First-principles data

Q: What does r2SCAN+U give for Mn9(PO4)8 (No. 2)?
A: The E_f is -2.30 eV per atom.

Q: What does r2SCAN+rVV10 give for C8H12Br4Se (No. 2)?
A: The C 2p orbital occupancy per atom is 3.2, the H 1s orbital occupancy per atom is 0.7, the hydrogen 1s band centre (filled states only, valence band top at zero) is -4.91 eV, the Se 4p orbital occupancy per atom is 3.7, the Br 4p orbital occupancy per atom is 5.2 and the bromine 4p band centre (filled states only, valence band top at zero) is -1.35 eV.